Simulation summary

With MACE-MPA-0 (machine-learned potential), we obtain for Cd substituting for Pd in B2 PdAl in Pm-3m (1 in 16) a substitution energy E_sub of 2.39 eV.

With GAM, we obtain for germanium at the arsenic position (site 4 of 4) in Al₇P₃As₄ in P1, No. 1 (1 out of 8) (remark: doubtful) a substitution energy E_sub of 1.75 eV.

With OFR2, we obtain for antimony at the mercury position (site 1 of 2) in ZnHg₂Te₃ in P3m1, No. 156 (1 out of 8) (remark: doubtful: it includes the strain energy of another functional's geometry) a substitution energy E_sub of 1.64 eV.

With PBEsol, we obtain for sodium at the zirconium position in rock-salt zirconium(IV) carbide in Fm3̄m, No. 225 (1 out of 16) a substitution energy E_sub of 7.21 eV.

Calculations on lanthanum at the gadolinium position (site 2 of 3) in B-type gadolinium(III) oxide (1 out of 12) with r2SCAN (remark: doubtful: it includes the strain energy of another functional's geometry) yield a substitution energy E_sub of 0.13 eV.

With r²SCAN+D3(BJ)-ATM, we obtain for Sb substituting for Te in Ra2TeF2 in I4/mmm (1 in 5) (remark: doubtful: the cell's symmetry or starting geometry may have kept it from a lower structure) a substitution energy E_sub of 2.65 eV.

With SOGGA, we obtain for yttrium at the tungsten position in wolframite nickel tungsten oxide (1 out of 4) (remark: not the ground state; doubtful: it includes the strain energy of another functional's geometry) a substitution energy E_sub of -0.44 eV.

Calculations on cadmium at the gallium position in Ga₄GeSb₂Te in I4̄2m, No. 121 (1 out of 16) with r2SCAN yield a substitution energy E_sub of 0.70 eV.

Calculations on nickel at the iron position in FeMoV₂ in P4/mmm, No. 123 (1 out of 8) with PET-OMat-S (machine-learned potential) yield a substitution energy E_sub of 0.20 eV.

With WC, we obtain for gallium at the tin position in distrontium stannate in Cmce, No. 64 (1 out of 4) (remark: doubtful: it includes the strain energy of another functional's geometry) a substitution energy E_sub of 1.01 eV.

With LDA, we obtain for scandium at the tungsten position (site 1 of 3) in ordered W₀.₇₅Mo₀.₂₅S₁.₂₅Te₀.₇₅ in P3m1, No. 156 (1 out of 9) (remark: doubtful: it includes the strain energy of another functional's geometry) a substitution energy E_sub of -0.70 eV.

With HSE06+D3(BJ), we obtain for S substituting for Te (site 5 of 5) in HfTi4Te10 in P-3m1 (1 in 30) (remark: doubtful: it includes the strain energy of another functional's geometry) a substitution energy E_sub of -0.95 eV.

With MACE-MPA-0 (machine-learned potential), we obtain for Ga substituting for Co in Fe2Co in P-3m1 (1 in 9) a substitution energy E_sub of -0.38 eV.

Calculations on iridium at the calcium position in K2NiF4-type calcium orthosilicate in I4/mmm, No. 139 (1 out of 10) with PBEsol yield a substitution energy E_sub of 9.11 eV.

With HSE06, we obtain for beryllium at the silicon position in ringwoodite (dimagnesium silicate) (1 out of 4) (remark: doubtful: it includes the strain energy of another functional's geometry) a substitution energy E_sub of 8.21 eV.

With rVV10, we obtain for iodine at the selenium position (site 4 of 7) in ordered TaMoS₀.₅Se₃.₅ in Pm, No. 6 (1 out of 14) a substitution energy E_sub of -0.08 eV.

With PBEsol, we obtain for titanium at the zinc position in chalcopyrite zinc tin diphosphide (1 out of 8) a substitution energy E_sub of 0.50 eV.

Calculations on oxygen at the fluorine position (site 2 of 6) in Ag₃SbF₁₂ in P1̄, No. 2 (1 out of 24) with r²SCAN+rVV10 yield a substitution energy E_sub of 2.42 eV.

With r2SCAN, we obtain for lead at the thallium position in Pt₂Tl₂O₇ in Fd3̄m, No. 227 (1 out of 8) a substitution energy E_sub of -0.20 eV.

Calculations on boron at the zinc position (site 2 of 2) in ordered Cd₀.₂₅Hg₀.₂₅Zn₀.₅Te in R3m, No. 160 (1 out of 8) with r2SCAN yield a substitution energy E_sub of 3.77 eV.

With HSE06, we obtain for aluminum at the palladium position in PdTa in P4/nmm, No. 129 (1 out of 16) (remark: doubtful: it includes the strain energy of another functional's geometry) a substitution energy E_sub of 0.63 eV.

With LDA, we obtain for arsenic at the antimony position in ordered In₀.₇₅Al₀.₂₅P₀.₅Sb₀.₅ in Cmm2, No. 35 (1 out of 8) (remark: doubtful: it includes the strain energy of another functional's geometry) a substitution energy E_sub of -0.44 eV.

Calculations on nitrogen at the oxygen position (next to 1 Mg, 2 Sn and 1 Zn) in ordered Mg₀.₅Zn₁.₅SnO₄ in C2/m, No. 12 (1 out of 16) with PBEsol+D3 (remark: doubtful: it includes the strain energy of another functional's geometry) yield a substitution energy E_sub of 4.57 eV.

Calculations on manganese at the aluminum position in MoSi2-type AlAu₂ in I4/mmm, No. 139 (1 out of 9) with r2SCAN (remark: doubtful: it includes the strain energy of another functional's geometry) yield a substitution energy E_sub of 0.07 eV.

With PBEsol, we obtain for Al substituting for In (site 1 of 2) in Au4In3Sb in I4/mmm (1 in 12) a substitution energy E_sub of -0.14 eV.

With PBEsol, we obtain for indium at the magnesium position in ordered Mg₀.₅Hg₀.₅O in R3̄m, No. 166 (1 out of 13) (remark: doubtful) a substitution energy E_sub of 2.59 eV.

Calculations on nickel at the titanium position in beta-AuTi₃ in Pm3̄n, No. 223 (1 out of 24) with r²SCAN+rVV10 (remark: doubtful: it includes the strain energy of another functional's geometry) yield a substitution energy E_sub of 0.40 eV.

Calculations on lead at the gallium position in GaCu₂Mn in P4/mmm, No. 123 (1 out of 8) with r²SCAN+rVV10 yield a substitution energy E_sub of 1.59 eV.

Calculations on zinc at the gallium position in ordered Zr₂Ga₀.₅Al₀.₅ in P4/mcc, No. 124 (1 out of 4) with HSE06 yield a substitution energy E_sub of 1.29 eV.

With vdW-DF-cx, we obtain for manganese at the ruthenium position (5-fold site) in Ru₂LaSb₂ in Cmme, No. 67 (1 out of 12) (remark: doubtful: it includes the strain energy of another functional's geometry) a substitution energy E_sub of 0.69 eV.

Calculations on niobium at the silicon position in A15 trimolybdenum silicide (1 out of 8) with PET-MAD-S 1.6 (machine-learned potential) yield a substitution energy E_sub of 1.93 eV.

With MACE-MPA-0 (machine-learned potential), we obtain for tantalum at the niobium position in NbNiP₂ in P6₃/mmc, No. 194 (1 out of 8) a substitution energy E_sub of 0.32 eV.